Calculated properties

DFT-LDA run on Ga4N3As (space group Pmn21), neutral N vacancy (site 2 of 3), 32-atom cell, from the pure elements (remark: doubtful: it includes the strain energy of another functional's geometry) finished: energy of formation = 3.24 eV
DFT (PBEsol) run on Ti2Ir2Co2ZnAl (space group P-4m2), neutral Al on the Ti site (site 1 of 2), 32-atom cell, from the pure elements finished: energy of formation = 0.20 eV
HSE06 hybrid DFT run on CsRb3Cu2As2 (space group Pm), neutral As on the Cu site, 32-atom cell, from the pure elements (remark: doubtful: it includes the strain energy of another functional's geometry) finished: energy of formation = 0.36 eV
PET-OMat-S (machine-learned potential) run on MnNiCl6 (space group P-31m), neutral Cl interstitial, 24-atom cell, from the pure elements (remark: doubtful: it includes the strain energy of another functional's geometry) finished: energy of formation = 1.30 eV